Computed values

formula & symmetry & functional & ΔE$_{f}$ [eV/atom] \\
\hline
Ca$_{3}$PdSn$_{5}$ & P$\bar{6}$2m, No. 189 & r2SCAN & -0.6 \\
K$_{3}$CaMg$_{2}$F$_{9}$ & P$\bar{3}$m1, No. 164 & r2SCAN & -3.6 \\
Rb$_{2}$BrF$_{7}$ & C2/c, No. 15 & r2SCAN & -1.8 \\
BaSrHfZrO6 & F-43m & r2SCAN & -3.6 \\
C$_{15}$H$_{14}$ClN & Cc, No. 9 & r²SCAN+rVV10 & 0.0 \\
LaZnIn$_{2}$ & Cmcm, No. 63 & r2SCAN & -0.5 \\
Am2BrF4 & R-3m & r2SCAN & -3.7 \\
PuAlB$_{4}$ & Pbam, No. 55 & r2SCAN & -0.5 \\
Rb$_{2}$PuS$_{3}$ & C2/m, No. 12 & r²SCAN+rVV10 & -1.7 \\
TmPt2Sn & P63/mmc & r2SCAN & -1.1 \\
La3Au4Al4 & Immm & r2SCAN & -0.8 \\
K$_{2}$FePu$_{3}$O$_{12}$ & C2/m, No. 12 & r²SCAN+U & -2.3 \\
La$_{6}$RuIr$_{2}$Cl$_{3}$ & C2/m, No. 12 & r²SCAN+rVV10 & -1.4 \\
Sr$_{3}$La$_{2}$Ge$_{4}$ & P2$_{1}$/c, No. 14 & r2SCAN & -0.9 \\
Ni$_{15}$CuZn$_{4}$ & P4/mmm, No. 123 & r2SCAN & -0.1 \\
K$_{2}$InPuCl$_{6}$ & P2$_{1}$/c, No. 14 & r²SCAN+U & -2.1 \\
Mg8RhIn5 & I-4 & r2SCAN & -0.1 \\
Cu$_{2}$AgGa & Pmmn, No. 59 & r2SCAN & 0.0 \\
Mg$_{3}$Pt$_{12}$Sn & P4/mmm, No. 123 & r2SCAN & -0.6 \\
BaNiIrGa & R3m, No. 160 & r2SCAN & -0.4 \\
Ca3Pt4Si4 & Immm & r2SCAN & -1.0 \\
TiTa$_{2}$Nb$_{2}$ & C2/m, No. 12 & r2SCAN & 0.0 \\
Sr$_{2}$CuSbP & Cmc2$_{1}$, No. 36 & r²SCAN+rVV10 & -0.9 \\
C$_{16}$H$_{16}$N$_{2}$O$_{5}$S & P$\bar{1}$, No. 2 & r²SCAN+rVV10 & -0.3 \\
C$_{18}$H$_{20}$N$_{4}$O$_{8}$ & P$\bar{1}$, No. 2 & r²SCAN+rVV10 & -0.2 \\
Cu5F8 & C2/m & r2SCAN & -1.6 \\
LaYAu & Amm2, No. 38 & r2SCAN & -0.6 \\
CaSc2Ni2 & P4/mbm & r2SCAN & -0.2 \\
BaSrCa$_{2}$Pd & P4/mmm, No. 123 & r2SCAN & -0.3 \\
Ba4AuGa & P4/mmm & r²SCAN+rVV10 & -0.4 \\
RbKSiSe$_{3}$ & C2/m, No. 12 & r²SCAN+rVV10 & -1.1 \\
ordered Cs$_{0.4}$Rb$_{0.6}$F & C2/m, No. 12 & r2SCAN & -2.8 \\